Calculated properties

Task: estimate the r²SCAN+rVV10 result for a gain peak (mostly the scissor of NH2 bonded to Hf) in the infrared difference spectrum (after less before, reacting groups only, field normal to the surface, 20 cm-1 line width) of the step O-HfBr3* + NH3 → O-HfBr2(NH2)* + HBr (earlier: HfBr4 binds at O-H and loses Br as HBr) on α-cristobalite SiO2(101) with 4.9 single silanols per nm² (1.6 nm² cell) (remark: not checked against measurements; the product may have lower forms).
Answer: IR band strength gained per cell, quoted for a single line with the same peak height 7.0 km/mol